First-principles data

DFT (PBEsol) run on wurtzite zinc telluride, (11-20) surface plane, film thickness 8.6 Å finished: ionization potential = 5.35 eV; vs experiment: ZnTe (cubic): ionisation energy = 5.76 eV (298 K, photoelectric threshold)
DFT (PBEsol) run on Mg2Hg2ZnTe5 (space group Cm), (010) surface, 4.5 Å film finished: ionization potential = 5.44 eV